DFT results

When a (100) slab of tetragonal BaAgTeF [P4/nmm, No. 129] (top layer BaAgTeF, then BaAgTeF) is calculated with r²SCAN+rVV10, the filled surface states above valence top is 0.34 eV, the empty surface states below conduction bottom is 0.12 eV and the tensile surface stress averaged over directions is 0.0 N/m.

We ran r²SCAN on a (11-20) slab of hexagonal Sm3MnGaS7 [P63, No. 173] (top layer Sm, then SmS2) (remark: 4f levels left out) and found that its filled surface states above valence top is 0.12 eV and its tensile surface stress averaged over directions is 0.2 N/m.